DFT results

According to r²SCAN on HSE06 geometries, the O self-interstitial next to the O self-interstitial (O(i)–O(i)) in alpha-Al2O3 (charge -1, spin 1/2, about C1 symmetry, nucleus: Al with 6 O at 1.84 to 2.04 Å, 1.85 Å from the atom with the most spin) (remark: this charge is never the stable one; the isotropic part lacks core polarization) has an isotropic ²⁷Al hyperfine coupling a of -24.8 MHz and an axial ²⁷Al hyperfine coupling b (A∥ = a + 2b) of -0.86 MHz. According to HSE06-D3(BJ)//r²SCAN+rVV10, the reaction Hf(CH3CN)2* + 4 Cl* → Hf vacancy + HfCl4(CH3CN)2(g) at a top Hf atom (originally bonded to 4 O and 3 Cl) on chlorinated m-HfO2(-111) with 9.2 Cl/nm² (1.31 nm^2 surface supercell) (remark: not checked against measurements; a state may be metastable; includes the strain of a crowded layer; may include a rearrangement of the surface) has a desorption energy of the etch product of 2.23 eV.